Calculated properties

formula; case; method; remark; average segregation energy per antisite atom relative to a substitutional site in bulk TiSi2 (negative if bound) [eV]
Si substituting for Ti at the asymmetric 82° grain boundary (-1 3 -2)/(-1 0 1) in C54 TiSi2; lowest arrangement found, 4.97 antisite atoms per nm², with a the shortest axis and c the longest; RPBE; not checked against measurements; -1.66